First-principles data

adsorbate-free α-MoO₃(010), ligand transfer O* + COF2 → O-COF* + F*, which hands F to a top Mo atom (originally bonded to 6 O), A = 1.29 nm² per surface cell / r2SCAN+rVV10 (remark: the slab may be too thin) / F-Mo separation at the saddle point (bond formed in the reaction): 2.28 Å / C-O separation at the saddle point (bond formed in the reaction): 1.68 Å / r(C-F) at the TS, bond broken: 1.61 Å / lower bound on the imaginary-mode wavenumber of the transition state: 409 cm-1